{"formula": "monoclinic YNbO4", "sg": "P21, #4", "case": "(100) facet, 15.6 Å thick film", "xc": "PBE", "ionization potential [eV]": 6.78}
{"formula": "BiSbSe2Te", "case": "neutral Bi-on-Te antisite defect (BiTe) (next to 4 Bi and 2 Sb) in a sheet, simulation box of 20 atoms", "xc": "PBE0@PBE", "electron affinity [eV]": 4.88}